Simulation summary

crystal, space group, lab value, theory, result
NaBa2NpO6, Fm-3m, -, r2SCAN, ρ_calc 6.69 g/cm3; formation energy ΔEcp relative to the most competing phases -20 meV/atom; cohesive energy (E_coh) 5.55 eV atom⁻¹
SrCa2(O2)3, P-62m, -, r2SCAN, ρ_calc 3.24 g/cm3; formation energy ΔEcp relative to the most competing phases 134 meV/atom; cohesive energy (E_coh) 4.55 eV atom⁻¹
H2IBrO2, P1, -, r2SCAN+D4, ρ_calc 3.22 g/cm3; formation energy ΔEcp relative to the most competing phases 303 meV/atom
Li5Mg3MoO8F, P1, -, r2SCAN, ρ_calc 3.58 g/cm3; cohesive energy (E_coh) 4.91 eV atom⁻¹
Sn(IO3)4, P-1, -, r2SCAN+rVV10, ρ_calc 5.21 g/cm3; formation energy ΔEcp relative to the most competing phases 4 meV/atom; cohesive energy (E_coh) 3.14 eV atom⁻¹
Mo3C2, P6_3/mmc, -, r2SCAN, ρ_calc 8.98 g/cm3; cohesive energy (E_coh) 6.38 eV atom⁻¹; electronic density of states at the Fermi level N(EF) 0.695 per eV per atom
Ce3Co2B2N3, I4/mmm, -, r2SCAN, ρ_calc 7.79 g/cm3; formation energy ΔEcp relative to the most competing phases -5 meV/atom; cohesive energy (E_coh) 6.00 eV atom⁻¹; electronic density of states at the Fermi level N(EF) 0.59 per eV per atom
MnOs2B2, P4/mbm, -, r2SCAN, ρ_calc 14.37 g/cm3; formation energy ΔEcp relative to the most competing phases 225 meV/atom; cohesive energy (E_coh) 6.44 eV atom⁻¹; electronic density of states at the Fermi level N(EF) 0.39 per eV per atom
SbF3 (Swarts reagent), Cm, "SbF3 (orthorhombic, Ama2): density = 4.379 g/cm³ (294 K)", PBE+D3, ρ_calc 4.47 g/cm3
AgGdSe2, I4_1md, "AgGdSe2 (tetragonal, AgYbS2 type, I41md): density = 7.03 g/cm³ (X-ray)", r2SCAN, ρ_calc 6.97 g/cm3; cohesive energy (E_coh) 4.36 eV atom⁻¹
Gd2LuCoS6, P2_1/c, -, r2SCAN, ρ_calc 6.08 g/cm3; formation energy ΔEcp relative to the most competing phases 100 meV/atom; cohesive energy (E_coh) 5.27 eV atom⁻¹
YNbO4, Ima2, "YNbO4 (β-fergusonite, C2/c): density = 5.57 g/cm³ (calculated from cell)", r2SCAN+U, ρ_calc 5.54 g/cm3
Li2NiP2, P2_1/c, -, r2SCAN+rVV10, ρ_calc 3.33 g/cm3; formation energy ΔEcp relative to the most competing phases -22 meV/atom; cohesive energy (E_coh) 3.74 eV atom⁻¹; electronic density of states at the Fermi level N(EF) 0.06 per eV per atom
Li5SeBr3, P3m1, -, PBE, ρ_calc 2.79 g/cm3; formation energy ΔEcp relative to the most competing phases 20 meV/atom; cohesive energy (E_coh) 3.10 eV atom⁻¹
TiRuP2, P2_1/m, -, r2SCAN+rVV10, ρ_calc 6.02 g/cm3; formation energy ΔEcp relative to the most competing phases 125 meV/atom; cohesive energy (E_coh) 5.57 eV atom⁻¹; electronic density of states at the Fermi level N(EF) 0.35 per eV per atom
Nb2O5 (diniobium pentoxide), C2/m, "Nb2O5 (phase not stated): density = 4.6 g/cm³ (given as specific gravity), cohesive energy = 6.85 eV per atom (atomization enthalpy at 298 K, from measured heats, thermochemical cycle)", r2SCAN+rVV10, ρ_calc 4.83 g/cm3; cohesive energy (E_coh) 6.86 eV atom⁻¹
CsPO3, P21/c, -, r2SCAN+rVV10, ρ_calc 3.90 g/cm3; formation energy ΔEcp relative to the most competing phases -89 meV/atom; cohesive energy (E_coh) 5.07 eV atom⁻¹
Na2CoO3, Cmc2_1, -, r2SCAN, ρ_calc 3.03 g/cm3; formation energy ΔEcp relative to the most competing phases 20 meV/atom; cohesive energy (E_coh) 4.02 eV atom⁻¹
FeSc2S4, Fd-3m, -, PBE, ρ_calc 3.15 g/cm3; formation energy ΔEcp relative to the most competing phases 114 meV/atom; cohesive energy (E_coh) 5.04 eV atom⁻¹; electronic density of states at the Fermi level N(EF) 1.23 per eV per atom
EuTa2O6, P4/mmm, -, r2SCAN, ρ_calc 8.23 g/cm3; cohesive energy (E_coh) 7.17 eV atom⁻¹; electronic density of states at the Fermi level N(EF) 0.30 per eV per atom
Ag2FeGeSe4, Pmn2_1, -, r2SCAN, ρ_calc 5.53 g/cm3; formation energy ΔEcp relative to the most competing phases 16 meV/atom; cohesive energy (E_coh) 3.32 eV atom⁻¹
VTcCl6, P-1, -, r2SCAN+U, ρ_calc 3.14 g/cm3; formation energy ΔEcp relative to the most competing phases 74 meV/atom
LuFe2O4, R-3m, -, r2SCAN, ρ_calc 6.91 g/cm3; formation energy ΔEcp relative to the most competing phases 48 meV/atom; cohesive energy (E_coh) 5.93 eV atom⁻¹; electronic density of states at the Fermi level N(EF) 0.14 per eV per atom
K2PdBr3F3, Fmm2, -, r2SCAN+rVV10, ρ_calc 3.88 g/cm3; cohesive energy (E_coh) 3.14 eV atom⁻¹